Calculated properties

amorphous form of InGaZnO$_4$, O atom (neighbours In at 2.11 Å (which has 5 O), In at 2.12 Å (5 O), In at 2.13 Å (5 O); 2.81 Å from the defect) at an O vacancy (charge 0; the missing O was bonded to 1 In, 1 Ga and 1 Zn; nearest metals Ga at 1.7 Å, Zn at 1.8 Å, In at 2.4 Å, Zn at 3.2 Å and In at 3.4 Å), broadened by 1 eV, energy scale aligned to the experimental peak of ZnO / LAK with a full core hole on r2SCAN geometries (remark: not checked against measurements; a learned potential made the glass) / peak cross-section of the O K-edge absorption (1st of 3 peaks): 1.30 Mb / peak cross-section of the O K-edge absorption (2nd of 3 peaks): 0.51 Mb / peak cross-section of the O K-edge absorption (3rd of 3 peaks): 0.49 Mb
amorphous In-Ga-Zn oxide (In:Ga:Zn = 4:2:3), O atom (of a hydroxyl; neighbours Zn at 2.09 Å (which has 5 O), In at 2.18 Å (6 O), In at 2.34 Å (6 O); H at 0.994 Å; 0.99 Å from the defect) at interstitial H (charge +1; as a hydroxyl; nearest metals Zn at 2.3 Å, In at 2.6 Å, In at 2.6 Å, Zn at 2.6 Å and In at 3.0 Å), 1 eV broadening, energy scale calibrated to ZnO's measured peak / LAK with a full core hole on r2SCAN geometries (remark: not checked against measurements; a learned potential made the glass; the structure isn't a minimum in HSE06; includes a lasting rearrangement of the glass) / peak cross-section of the O K-edge absorption (1st of 2 peaks): 1.01 Mb / peak cross-section of the O K-edge absorption (2nd of 2 peaks): 1.14 Mb